Computed values

Crystal, Case, Method, Remark, Oxygen 1s ionisation energy referred to the adsorbate-free surface's vacuum level after calibration against a single measured line [eV], O 1s binding energy shift relative to the substrate peak [eV], Initial-state contribution to the substrate-referenced oxygen 1s binding-energy shift [eV], Screening component of the substrate-referenced oxygen 1s binding-energy shift [eV]
"dried non-crystalline SiO2 with strained, surface-exposed Si and free OH at an areal density of 1.4 nm⁻²", "O atom (bonded to H and C; donating an H bond to O) of intact adsorbed EtCOOH, adsorbed at an areal density of 0.69/nm²", r2SCAN ΔSCF on r2SCAN+rVV10 geometries, "its lab check passed, but had no case like this; one small patch, and a learned potential made the glass; the surface is metastable, as it has a lower form; at best metastable, as a reacted form is lower", 539.85, 1.68, 1.66, 0.02